| compound | symmetry | system | functional | remark | result |
|---|---|---|---|---|---|
| (110)-oriented molybdenum with 4.8 × 10¹⁴ nitrogen atoms/cm² added to its bare surface | - | recoil ejection of N from the surface, outermost N atom with 3 N-Mo bonds to the surface, recoil along the outward surface normal, 0.84 nm² cell, 0 K | r2SCAN molecular dynamics | this method missed its lab check on differences between elements' cohesive energies | recoil energy at the ejection threshold 7.41 eV; minimum recoil energy for ejection over the removal energy at frozen geometry 1.04 |
| amorphous oxide with a metal composition of In:Ga:Zn = 2:1:2 | - | O atom (bonded to 3 In; 1.64 Å from the defect) at interstitial H (charge -1; as a hydroxyl; nearest metals Zn at 2.4 Å, Zn at 2.5 Å, In at 2.7 Å, In at 2.9 Å and In at 3.0 Å) | HSE06 on r2SCAN geometries | such values missed their lab check; a learned potential made the glass; it may ionize in a larger cell; metals trap two of the electrons, and in HSE06 such forms are almost never as stable as charge +1; includes a lasting rearrangement of the glass | C_Q (e²qQ/h) of ¹⁷O 3.86 MHz |
| isolated Pt atom adsorbed on the bare (10$\bar{1}$0) facet of wurtzite ZnO | - | - | HSE06+D3(BJ)//r2SCAN+rVV10 | the same calculation in r2SCAN+rVV10 missed its lab check on metal adatoms; the adatom is metastable, as it's lower once it enters or rearranges the surface | adatom adsorption energy E$_{ads}$ (gas-phase atom as zero, negative if bound) -2.777 eV |
| Pca2₁ HfO$_2$ with 6.25% Mg on cation sites, compensated by vacancies on 3.12% of O sites | - | film orientation (111), biaxial strain 0%, one Hf$_{30}$Mg$_2$O$_{62}$ SQS, switching path: uniform, via Pbcm, oxygen through the cation planes | HSE06 on r2SCAN+rVV10 geometries | not checked against measurements | polarization switching barrier 192.6 meV per formula unit |
| clean Ru(0001) surface | - | band of the C-C stretch of CH bonded to two C and Ru (mixed with the bend of CH bonded to two C and Ru; the highest in wavenumber of 4 such; one mode per cell) at the reacting site after the step C5H5* → C5H4* + H* (earlier: Cp is adsorbed alone), simulation cell of 1.0 nm² | rev-vdW-DF2 | the product may have lower forms | mean bond length ⟨r⟩ of the stretching bonds 1.425 angstrom |
| amorphous Ga-Zn oxide (Ga:Zn = 1:5) | - | O atom (bonded to 2 Ga and 2 Zn; to 2 Ga and 1 Zn without the defect; 2.33 Å from the defect) at an O vacancy holding two H (charge +2; as one H on metal and a hydroxyl; the missing O was bonded to 1 Ga and 3 Zn; nearest metals Ga at 1.8 Å, Zn at 1.9 Å, Zn at 2.5 Å, Ga at 3.2 Å and Zn at 3.2 Å) | LAK on r2SCAN geometries | such values missed their lab check; a learned potential made the glass | C_Q (e²qQ/h) of ¹⁷O -3.58 MHz |
| bare β-Si3N4(0001) | - | reaction AlMe2* → AlMe* + Me* (further dissociation; following AlMe3 → AlMe2* + Me*; the grafted Al is bonded to three N and one Si of the surface), simulation cell of area 1.50 nm² | transition-state theory on rev-vdW-DF2//r2SCAN+rVV10 | not checked against measurements; a ligand had already left the adsorbed group, unlike in the equation; a lower path may exist; the starting fragment isn't quite the equation's | log₁₀ k at 100 °C (barrier crossing, k in s⁻¹) -2.8; log₁₀ k at 200 °C (barrier crossing, k in s⁻¹) 0.4; log₁₀ k at 300 °C (barrier crossing, k in s⁻¹) 2.5; log₁₀ k at 400 °C (barrier crossing, k in s⁻¹) 3.9 |
| the aqueous oxidation of the Si-Si bond of SiHF-Si on an edge of a ten-atom cage cut from silicon and capped with H, as on a (100) face (a cluster model of silicon) by peracetic acid with HF | - | 3 further explicit waters, etchant at 1 mol/L, its parts already together, multistep oxidation | ωB97M-V/C-PCM//B3LYP-D4 | this method missed its lab check; the change with temperature is unreliable | log10 of the per-bond transition state theory rate in s⁻¹ at 80 °C with 1 M preformed etchant complex -1.2 |
| (101)-oriented alpha-cristobalite SiO$_2$ with 4.9 Q3 Si-OH surface sites per nm² | - | band of the O-H stretch of hydrogen-bonded OH bonded to Si (one mode per cell) at the reacting site after the step O-H* + Hf(MeCp)2Me(OMe) → O-Hf(MeCp)2Me* + MeOH, simulation cell of 1.6 nm² | r2SCAN+rVV10 | the product may have lower forms | mean bond length ⟨r⟩ of the stretching bonds 0.971 angstrom; bond-parallel Cartesian force constant k$_∥$ between the two bonded atoms 44.2 eV/Å²; H-bond contact distance between H and C 2.19 angstrom |
| bare θ-TaN(0001), ending in Ta | - | etch step CHF3(g) → CF (on 3 Ta) + F (on 1 Ta) + F (on 3 Ta) + H (on 1 Ta), where that H hasn't left its own atom, but only leans on the surface (CHF3 breaking its C-F bond), 0.89 nm² cell | RPBE//r2SCAN+rVV10 | not checked against measurements; a structure isn't fully relaxed; its electronic state is in doubt; the surface is metastable, as it has a lower form | reaction barrier with respect to the adsorbed reactant 0.92 eV; apparent activation barrier relative to the separated reactants 1.19 eV; reverse activation energy 5.09 eV; overall barrier (largest rise from any state to a later one) 1.19 eV |
| monoclinic hafnia | P2$_1$/c | Y–H defect pair (Y$_{Hf}$–H$_{i}$), charge +1, spin 1/2, about C1 symmetry, nucleus: O with 2 Hf at 2.14 to 2.17 Å and 1 Y at 2.39 Å, with the most spin | r2SCAN on HSE06 geometries | - | electric quadrupole interaction constant eQV_zz/h of O-17 -11.6 MHz; spin density integrated over the atom's Voronoi cell 0.657 electrons |
| dimerized Si(100) (2×1) with a monolayer of F, one on each dimer atom | - | Ti atom (in C6H18N3Ti; bonded to 3 N, and to F of the surface) of reacted Ti(NMe2)4 (split into C6H18FN3Ti (with F from the slab, with no bond to the surface) and C2H6N (on Si)), surface coverage 0.85 nm⁻² | r2SCAN ΔSCF on r2SCAN+rVV10 geometries | not checked against measurements; other products may be lower; less sure for a transition metal in a compound | core-level Ti 2p3/2 binding-energy shift (relative to Ti bonded to 4 N in gaseous Ti(NMe2)4) 1.20 eV; initial-state part of the Ti 2p3/2 shift (relative to Ti bonded to 4 N in gaseous Ti(NMe2)4) 2.01 eV; final-state (screening) part of the Ti 2p3/2 shift (relative to Ti bonded to 4 N in gaseous Ti(NMe2)4) -0.81 eV |
| amorphous Ga-Zn-O with Ga:Zn = 1:1 | - | Zn atom (bonded to 4 O; 3.47 Å from the defect) at an O vacancy (charge 0; the missing O was bonded to 2 Ga and 1 Zn; nearest metals Zn at 1.5 Å, Ga at 1.6 Å, Ga at 2.5 Å, Zn at 3.0 Å and Ga at 3.3 Å) | LAK on r2SCAN geometries | such values missed their lab check; a learned potential made the glass | ⁶⁷Zn NQCC (C_Q) 10.5 MHz |
| 4H-SiC | P63mc | Al on Si's site next to vanadium (V, which isn't a vacancy) on Si's site, 4H polytype, charge -1, spin 1/2, on the hexagonal site of Si and the quasi-cubic site of Si, about Cs symmetry, nucleus: Si with 4 C at 1.84 to 1.90 Å, 3.11 Å from the atom with the most spin, mean of 2 alike | HSE06 | the isotropic part lacks core polarization | isotropic ²⁹Si hyperfine parameter A$_{iso}$ -26.6 MHz; ²⁹Si dipolar hyperfine coupling T (A∥ = a$_{iso}$ + 2T) -1.64 MHz |
| EtSH adsorbed on bare IrO2(110) | - | coverage 0.83 per nm², intact | rev-vdW-DF2 | the thin slab distorts; at best metastable, as a reacted form is lower in r2SCAN+rVV10 | d$_{min}$(S_ads-Ir_surf) 2.32 angstrom |
| amorphous In-Zn oxide (In:Zn = 5:1) | - | O atom (bonded to 3 In at 2.02 to 2.16 Å), defect-free, quenched sample 7 | LAK on r2SCAN geometries | such values missed their lab check; a learned potential made the glass | C_Q (e²qQ/h) of ¹⁷O 4.69 MHz |